Computed values

Calculations on the N_i defect in osmium (space group P63/mmc, no. 194) (in equilibrium with NH3 and H2 at 1 bar each, compound phases excluded) with RPBE on rescaled r²SCAN geometries (remark: the same calculation in r2SCAN missed its lab check on heats of solution) yield a log₁₀ c_eq (dissolved N atoms per host atom, T = 100 °C) of -53.1, a log₁₀ c_eq (dissolved N atoms per host atom, T = 400 °C) of -28.9 and a log₁₀ c_eq (dissolved N atoms per host atom, T = 800 °C) of -17.6.
Calculations on the N_i defect in cobalt monosilicide (space group P213, no. 198) (in equilibrium with NH3 and H2 at 1 bar each, compound phases excluded) with r²SCAN+rVV10 on rescaled r²SCAN geometries (remark: not checked against measurements) yield a log₁₀ c_eq (dissolved N atoms per host atom, T = 100 °C) of -46.3, a log₁₀ c_eq (dissolved N atoms per host atom, T = 400 °C) of -25.1 and a log₁₀ c_eq (dissolved N atoms per host atom, T = 800 °C) of -15.1.
Calculations on the N_i defect in niobium trialuminide (space group I4/mmm, no. 139) (in equilibrium with NH3 and H2 at 1 bar each, compound phases excluded) with PBEsol on rescaled r²SCAN geometries (remark: not checked against measurements) yield a log₁₀ c_eq (dissolved N atoms per host atom, T = 100 °C) of -17.9, a log₁₀ c_eq (dissolved N atoms per host atom, T = 400 °C) of -9.5 and a log₁₀ c_eq (dissolved N atoms per host atom, T = 800 °C) of -5.4.
With PBEsol on rescaled r²SCAN geometries, we obtain for interstitial N in RuTi (space group Pm-3m) (under 1 bar each of NH3 and H2, if no compound forms) (remark: not checked against measurements) a log₁₀ c_eq (dissolved N atoms per host atom, T = 100 °C) of -5.6 and a log₁₀ c_eq (dissolved N atoms per host atom, T = 400 °C) of -2.4.
With DFT-r2SCAN, we obtain for interstitial N in Ta (space group Im-3m) (under 1 bar each of NH3 and H2, if no compound forms) (remark: this method missed its lab check on heats of solution; beyond the dilute limit, so only a formal value) a log₁₀ c_eq (dissolved N atoms per host atom, T = 100 °C) of 32.3, a log₁₀ c_eq (dissolved N atoms per host atom, T = 400 °C) of 18.7 and a log₁₀ c_eq (dissolved N atoms per host atom, T = 800 °C) of 12.5.
Calculations on the N_i defect in trinickel aluminide (space group Pm-3m, no. 221) (N2 partial pressure of 1 bar, provided no compound precipitates) with RPBE on rescaled r²SCAN geometries (remark: not checked against measurements; run without spin, though r2SCAN would give the crystal moments) yield a log₁₀ c_eq (dissolved N atoms per host atom, T = 100 °C) of -7.8, a log₁₀ c_eq (dissolved N atoms per host atom, T = 400 °C) of -6.7 and a log₁₀ c_eq (dissolved N atoms per host atom, T = 800 °C) of -6.1.